HSE gives IrBaS2 (Cmcm) a formation energy of -1.3 eV atom⁻¹. WC gives purple plague (Al2Au) a Poisson's ratio (Voigt–Reuss–Hill average) of 0.341, an aggregate compressional wave velocity VP of 4.589 km/s, an aggregate shear-wave velocity VS of 2.257 km/s and an elastic-constant Debye temperature TD of 285.9 K. Experimentally, it has a Debye temperature of 297 K (CaF2 type, calorimetric, from 1.4-4.2 K heat capacity, low-temperature calorimetry). r²SCAN gives NiGaV6 (P-4m2) (2:2 superlattice) (remark: doubtful: the cells may be in different spin or electronic states, so their differences needn't come from the stated change) a formation energy of -0.2 eV atom⁻¹. mBEEF predicts that TaRuSi (P-6m2) has a density of states within about 0.4 eV of the Fermi energy of 0.492 states/eV per atom. r²SCAN predicts that LuSe2 (P4/nmm) has a density of states within about 0.4 eV of the Fermi energy of 0.133 states/eV per atom. LAK gives BiY2O2 (I4/mmm) a reflectance R at λ = 589 nm of 1.707 %, a real part of the complex refractive index at 193 nm of 1.353 and a k (193 nm) of 1.372. GLLB-SC gives Bi2Se2ICl (P3m1) (1:1 superlattice) a reciprocal of the direction-averaged inverse hole effective mass of 1.770 m_e. HSE predicts that Ru3AsP (P3m1) (3:3 superlattice) has a formation energy of -0.5 eV atom⁻¹. GGA-PBEsol gives ZrPd2Zn (P63/mmc) a formation energy of -0.7 eV atom⁻¹. EV93 predicts that ordered Hf0.5Ti0.5Br3 (P-31m) (remark: doubtful: the k-mesh, or the interpolation on it, may be too coarse) has a magnetization M of 0.1 μ_B/atom. PET-OMat-S (machine-learned potential) gives Bi2Zn2Ba (I4/mmm) a formation energy of -0.4 eV atom⁻¹. r²SCAN predicts that Mg4CaBaSb4 (Cmmm) (1:1 superlattice) (remark: doubtful) has an average electron effective mass of 0.27 m_e. SevenNet-l3i5 (machine-learned potential) predicts that Ti2Pd2SiGe (Pmn21) has a formation energy of -0.8 eV atom⁻¹. optB88-vdW predicts that Li3AgH4Se2S2 (P1) (1 + 1 superlattice) has an average electron effective mass of 0.39 m_e. HSE gives NiCoPt2Pd2 (P21/m) (2:2 superlattice) (remark: doubtful: it includes the strain energy of another functional's geometry) a formation energy of -0.3 eV atom⁻¹. GGA-PBEsol predicts that Ru3As2 (P-3m1) has a formation energy of -0.1 eV atom⁻¹. r²SCAN gives ZnCaP (C2/m) a formation energy of -0.9 eV atom⁻¹. HSE predicts that La2Lu2SiGeO (P4/mmm) (2 + 2 superlattice) has a theoretical band gap of 0.0 eV. HSE predicts that LiPd2 (Fd-3m) (remark: doubtful: it includes the strain energy of another functional's geometry) has a formation energy of -0.3 eV atom⁻¹. GGA-PBEsol predicts that BiRh2SbS2 (P21) (4:4 superlattice) has a formation energy of -0.6 eV atom⁻¹. GGA-PBEsol predicts that GaCo2Mo (I4/mmm) has a density of 9.750 g cm⁻³, an average nearest-neighbor distance of 2.547 Å, a lattice parameter along the a axis of 3.732 Å, a c of 6.935 Å and an average distance from Co to its 12 nearest neighbors of 2.578 Å. DFT-LDA predicts that CdLaCsS3 (Cmcm) has a theoretical band gap of 2.5 eV. HSE gives ordered GeAs0.5P0.5 (Aem2) (2:2 superlattice) a density of states within about 0.4 eV of the Fermi energy of 0.199 states/eV per atom. r2SCAN+rVV10 predicts that NiAs-type TiSe (P63/mmc) has a theoretical band gap of 0.0 eV.